Calculations on Bi₂Si₃O₉ (P6₃/m, hexagonal) with rev-vdW-DF2 yield an electron band mass of 0.86 m₀. Calculations on W₂CrTe₄Se₂ (P3m1, trigonal) with BLYP yield an electronic density of states near the Fermi level (within about 0.2 eV) of 0.344 states/eV per atom, a spin polarization ratio near the Fermi energy of 61.82 % and a highest spin magnetic moment among all atomic sites of 2.593 μB.